DFT results

According to PBEsol+DMFT, L12-ordered Fe₃Pt has a maximum long-time d-shell magnetic moment in the paramagnetic phase of 1.944 Bohr magnetons, a largest instantaneous d-shell magnetic moment of 2.473 Bohr magnetons and a quasiparticle mass enhancement of 4.466.
At the PBEsol+DMFT level, Mo2ReS3Se3 (Cm) shows a maximum long-time d-shell magnetic moment in the paramagnetic phase of 0.125 Bohr magnetons, a largest instantaneous d-shell magnetic moment of 1.739 Bohr magnetons and a quasiparticle mass enhancement of 1.041.